Formula & Symmetry & Functional & Bulk modulus B [GPa] \\
\hline
monoclinic Ba₅Mg & C2/m & r2SCAN & 9 \\